compound	symmetry	system	theory	result
CaGe2O5	P-1	(100) surface, ending in O over Ca	r²SCAN	filled surface states above valence top 0.66 eV; tensile surface stress averaged over directions 2.0 N/m
Ba3B2N4(102) slab	P212121	outermost layer a half layer of N, subsurface a half layer of Ba, a half layer of N and N	r²SCAN	filled surface states above valence top 0.46 eV; empty surface states below conduction bottom 0.35 eV; tensile surface stress averaged over directions -0.1 N/m